First-principles data

Formula & Symmetry & Functional & Remark & E_mix (ref. CaZrNb2O8 and SrZrNb2O8, both C2) [meV/atom] \\
\hline
CaNb4O16SrZr2 & C2, no. 5 & rSCAN & doubtful: it includes the strain energy of another functional's geometry & 1.657 \\